According to DD-PBE0 on HSE06 geometries, Bi on Hf's site in monoclinic HfO2 in P21/c (charge 0, spin 1/2, about C1 symmetry) (remark: this charge is never the stable one) has a net spin magnetization summed over all Bi sites of 0.24 electrons, a net spin magnetization summed over all Hf sites of 0.02 electrons and a net spin magnetization summed over all O sites of 0.74 electrons. At the HSE06 level, Bi on Ga's site in β-Ga2O3 in C2/m (charge +1, spin 1/2, on the Ga site with 6 O at a mean 2.00 Å, about Cs symmetry) shows a net spin magnetization summed over all Bi sites of 0.21 electrons, a net spin magnetization summed over all Ga sites of 0.02 electrons and a net spin magnetization summed over all O sites of 0.76 electrons.